RPBE on r2SCAN geometries gives Mo in solid solution in zirconium disilicide (Cmcm, #63) (element-rich limits at μ$_i$ = μ$_i$(pure element) or where a vacancy formation energy reaches zero, other compounds neglected) (remark: the same calculation in r2SCAN missed its lab check; this route is in doubt) an equilibrium E$_a$ for Zr-vacancy-assisted diffusion from the ground-state site, Zr-rich of 8.09 eV and a Si-rich equilibrium activation enthalpy of diffusion via V_Zr, with its most stable site as the zero of energy of 5.47 eV.

PBEsol on r2SCAN geometries gives Os in solid solution in zirconium(III) nitride (Fm-3m, #225) (element-rich limits at μ$_i$ = μ$_i$(pure element) or where a vacancy formation energy reaches zero, other compounds neglected) (remark: the same calculation in r2SCAN missed its lab check; this route is in doubt) an equilibrium E$_a$ for Zr-vacancy-assisted diffusion from the ground-state site, Zr-rich of 6.50 eV and a N-rich equilibrium activation enthalpy of diffusion via V_Zr, with its most stable site as the zero of energy of 2.86 eV.